DFT results

Task: estimate the PET-OMat-S (machine-learned potential) result for orthorhombic InGa3NAs3 (No. 25).
Answer: formation energy from the elements -0.12 eV atom⁻¹